Task: estimate the GGA-PBEsol result for In6Ga4As3P3Sb4 (C222) (remark: doubtful: it relaxed to a cell whose proportions differ from the given one's by over 8%).
Answer: energy of mixing from In3Ga2As3Sb2 and In3Ga2P3Sb2 in the I-4m2 structure -0.479 meV/atom